First-principles data

Formula; Symmetry; Case; Functional; Electron mobility calculated with full electron–phonon matrix elements [cm²/(V s)]
trigonal BaZnO₂; P3₁21; carriers: electrons; full matrix elements in PBEsol, on HSE06's bands; 65